Simulation summary

According to r²SCAN, bcc Mo(100) surface with one C adatom per surface cell (lateral cell area of 159 Å²) (remark: the bare face reconstructs in this cell) has a mean length of the Mo–C bonds joining the added atoms to the substrate of 2.16 Å.